formula & symmetry & case & theory & result \\
\hline
AgPbBrCl2 & Pm & - & r2SCAN & highest zone-centre vibration of the computed cell 208.3 cm⁻¹; energy of mixing from AgPbBr3 and AgPbCl3 in the Pm structure -0.042 meV/atom \\
ordered In0.25Al0.25Ga0.5As & I-4 & - & PBEsol & highest zone-centre vibration of the computed cell 338.6 cm⁻¹; energy of mixing from InGa3As4 and InAl3As4 in the I-42m structure 1.689 meV/atom \\
ordered Zn0.5Mg0.5O & Pmmn & - & PBEsol & highest zone-centre vibration of the computed cell 527.3 cm⁻¹ \\
YMnRuP2 & I-4m2 & - & MACE-MPA-0 (machine-learned potential) & highest zone-centre vibration of the computed cell 326.6 cm⁻¹ \\
LaAgW2O8 & I-4 & - & r2SCAN & highest zone-centre vibration of the computed cell 925.2 cm⁻¹ \\
KNa2As & Pmmn & - & HSE06 & highest zone-centre vibration of the computed cell 218.9 cm⁻¹ \\
KCdCl2Br & P4/mmm & - & GAM & highest zone-centre vibration of the computed cell 251.6 cm⁻¹ \\
BiS2 & P21 & - & r²SCAN+D3(BJ) & highest zone-centre vibration of the computed cell 493.1 cm⁻¹ \\
Zn2SO & P-4m2 & - & r2SCAN & highest zone-centre vibration of the computed cell 433.7 cm⁻¹ \\
ordered Al0.25In0.25Ga0.5OF & Amm2 & - & HISS+SOC & highest zone-centre vibration of the computed cell 772.6 cm⁻¹; energy of mixing from AlGa3O4F4 and AlIn3O4F4 in the P3m1 structure 33.56 meV/atom \\
Cr3PdN & Pm-3m & - & MACE-MPA-0 (machine-learned potential) & highest zone-centre vibration of the computed cell 492.1 cm⁻¹ \\
RbAuC2 & P42/mmc & - & PBEsol & highest zone-centre vibration of the computed cell 2001 cm⁻¹ \\
Mn6FeCoNi4 & I4/mmm & - & MEAM (force field) & highest zone-centre vibration of the computed cell 301.2 cm⁻¹; energy of mixing from Mn3FeNi2 and Mn3CoNi2 in the P4/mmm structure -2.362 meV/atom \\
NaTi2BiO6 & R3 & - & PBEsol & highest zone-centre vibration of the computed cell 799.5 cm⁻¹ \\
Mn3HgTe4 & P1 & uniaxial strain ε = +3% along [010] & r2SCAN & highest zone-centre vibration of the computed cell 186.5 cm⁻¹; largest spin moment on one atom 4.513 μB; energy relative to the unstrained cell 4.556 meV/atom; uniaxial stress, positive in tension 1.531 GPa \\
KTlCu4Nb2S8 & Pm & - & r2SCAN & highest zone-centre vibration of the computed cell 444.8 cm⁻¹ \\